{"compound": "monoclinic strontium oxide SrO4", "space_group": "P2/m, no. 10", "method": "GGA-PBEsol", "remark": "doubtful: a reported test of magnetic order or of stability may not show what is said of it", "mean distance from Sr to its 10 nearest neighbours [Å]": 2.579}